Computed values

formula	theory	remark	minimum energy thermochemically required for the reaction at 0 K [eV]
InCl3⁻ production from (InCl3)2(g) by electron attachment with loss of neutral InCl3	r2SCAN-D4//ωB97X-D3(BJ)	not checked against measurements	-1.21
the gas-phase dissociative electron attachment e⁻ + ZrCl3(OtBu) → ZrCl2(OtBu)⁻ + Cl	ωB97M-V//ωB97X-D3(BJ)	not checked against measurements	4.06
dissociation of an isolated SiF2(NH3) molecule into SiF(NH3) and F⁻ upon capture of a free electron	r2SCAN-D4//ωB97X-D3(BJ)	not checked against measurements	3.07
gas-phase ion-pair formation e⁻ + Hf(SiH3)(OMe)3 → Hf(SiH3)(OMe)2⁺ + OCH3⁻ + e⁻	PBE0-D3(BJ)//ωB97X-D3(BJ)	not checked against measurements	9.89